Computed values

formula  space group  case  theory  surface energy [J m-2]
La(SO₄)Cl(010) surface  P2₁/c  outermost layer O (out of SO₂), subsurface Cl, SO (out of SO₂), O, O, La, La, O, O and SO₂  DFT-r2SCAN  0.6
Ba₂As(101) surface  I4/mmm  outermost layer a half-occupied layer of Ba, subsurface As  r2SCAN+rVV10  0.5
K₂AuSb(310) surface  Cmcm  outermost layer a half-occupied layer of K, subsurface Sb, a half-occupied layer of K and 2 Au  r2SCAN+rVV10  0.4
Ti₄CN₃(01-15) surface  R-3m  outermost layer a half-occupied layer of N, subsurface Ti, N, Ti and C  DFT-r2SCAN  2.0
TiRhPtIn(112) surface  I-4m2  outermost layer TiRhPtIn, subsurface TiRhPtIn  DFT-r2SCAN  1.4
ε-Ti2N  P42/mnm  (110) surface, ending in Ti over Ti2N2  DFT-r2SCAN  2.6
La₂Mg₄PtAg(010) surface  Amm2  outermost layer La₂Mg₄PtAg, subsurface La₂Mg₄PtAg  DFT-r2SCAN  1.0
SrPdSb₂(001) surface  Cmcm  outermost layer SrPdSb₂, subsurface SrPdSb₂  r2SCAN+rVV10  0.7
BaMn3(PO4)3  Imma  (011) surface, ending in half a plane of MnO4 over 2 Mn  DFT-r2SCAN  0.9
Hf₈C₄N(0001) surface  R-3m  outermost layer a half-occupied layer of N, subsurface 4 Hf  DFT-r2SCAN  2.2
CuCdGaS₃(010) surface  Cm  outermost layer CuCdGaS₃, subsurface CuCdGaS₃  DFT-r2SCAN  0.5
SrAg2Te2  P-3m1  (10-12) surface, ending in Te over Ag  r2SCAN+rVV10  0.4
HfZrCuSi4  Cmcm  (001) surface, ending in HfZrCuSi4 over HfZrCuSi4  DFT-r2SCAN  1.8
CaMg₂Ag(001) surface  Cmcm  outermost layer Mg, subsurface CaAg  DFT-r2SCAN  0.9
C₁₂H₁₂CdI₂N₆(11-1) surface  P-1  outermost layer 2 H, subsurface 2 H and C₂I  r2SCAN+rVV10  0.1
BaGa₂B₂O₇(100) surface  Cmcm  outermost layer a half-occupied layer of BaO, subsurface B  DFT-r2SCAN  1.1
Heusler Pd₂MnAl(110) surface  Fm-3m  outermost layer Pd₂MnAl, subsurface Pd₂MnAl  DFT-r2SCAN  1.4
Ni₂Ge(101) surface  Pnma  outermost layer Ge, subsurface Ni and 2 Ni  DFT-r2SCAN  1.5
Li₂Sr₃(101) surface  P4₂/mnm  outermost layer Li, subsurface Sr  DFT-r2SCAN  0.4
NiO  Fm-3m  (210) surface, ending in NiO over NiO  r2SCAN+U  1.7
Ga₂SnO₄(010) surface  Ama2  outermost layer a half-occupied layer of O, subsurface Sn  DFT-r2SCAN  0.8
orthorhombic YFeO₃(001) surface  -  outermost layer 2 O, subsurface O  r2SCAN+U  1.5
Ba₃P₃N₇(100) surface  P2/c  outermost layer a half-occupied layer of Ba, subsurface N  DFT-r2SCAN  0.9
Al(OH)2Br·2H2O  C2/c  (100) surface, ending in half a plane of H over half a plane of H and O  r2SCAN+rVV10  0.3